First-principles data

Mn₃Sn (Fm-3m, No. 225), under uniaxial strain of -1.5% in the [001] direction by r2SCAN+rVV10 (remark: not the ground state) -> density of states within about 0.2 eV of the Fermi level 0.776 states/eV per atom, mean Fermi velocity 3.816 10⁵ m/s, spin polarisation near the Fermi level -53.78 %, largest spin moment on one atom 3.921 μB [experimental value: unstrained Mn3Sn (phase not stated): ordered moment 3 μB (for Mn, approximate, non-collinear 120 degree order)]
inverse Heusler Mn2CoGe (F-43m), -0.75% biaxial strain in the (001) plane by DFT-PBEsol (remark: doubtful) -> density of states within about 0.2 eV of the Fermi level 0.826 states/eV per atom, mean Fermi velocity 1.232 10⁵ m/s, spin polarisation near the Fermi level 96.81 %, largest spin moment on one atom 2.633 μB, magnetocrystalline anisotropy (positive for an easy axis) 0.013 meV/atom, magnetocrystalline anisotropy per volume (positive for an easy axis) 0.179 MJ/m³
Sr₂MgGa₂As₄ (C2/m, No. 12), +3% shear, axes [100] and [010] by DFT-r2SCAN -> density of states within about 0.2 eV of the Fermi level 0.078 states/eV per atom, energy relative to the unstrained cell 1.548 meV/atom, shear stress 0.692 GPa
Al₄NAs₃ (Pmm2, No. 25) by DFT-r2SCAN -> density of states within about 0.2 eV of the Fermi level 0.021 states/eV per atom
Sc₂PdZn (Fm-3m, No. 225) by LDA (VWN) -> density of states within about 0.2 eV of the Fermi level 0.655 states/eV per atom, mean Fermi velocity 4.345 10⁵ m/s
HgBiSb (C2/m, No. 12) by M11-L -> density of states within about 0.2 eV of the Fermi level 0.178 states/eV per atom
GeSi₈C (R3m, No. 160), under uniaxial strain of -4.5% in the [11-20] direction by GFN1-xTB (tight binding) (remark: doubtful: this method may have relaxed the cell to another structure than the given one) -> density of states within about 0.2 eV of the Fermi level 0.104 states/eV per atom, energy relative to the unstrained cell -4.565 meV/atom, uniaxial stress, positive in tension -3.512 GPa
Al₄BN₄As (R3m, No. 160), under 1 GPa pressure by DFT-r2SCAN -> density of states within about 0.2 eV of the Fermi level 0.073 states/eV per atom
InYAl (P-62m, No. 189), in the InYZn lattice by DFT-PBEsol -> density of states within about 0.2 eV of the Fermi level 0.587 states/eV per atom
Ca₂Co₃Zn (R-3m, No. 166), in the Ca₂Rh₃Zn lattice by MS0 -> density of states within about 0.2 eV of the Fermi level 0.596 states/eV per atom, spin polarisation near the Fermi level -25.98 %, largest spin moment on one atom 1.626 μB
V₃W₅ (Im-3m, No. 229), under uniaxial strain of +2.4% in the [111] direction by DFT-PBEsol -> density of states within about 0.2 eV of the Fermi level 0.550 states/eV per atom, uniaxial stress, positive in tension 5.728 GPa
Mo2WRu4Co (C2/m), on the lattice of Nb2WRu4Co by DFT-r2SCAN -> density of states within about 0.2 eV of the Fermi level 0.812 states/eV per atom, spin polarisation near the Fermi level -7.65 %, largest spin moment on one atom 1.278 μB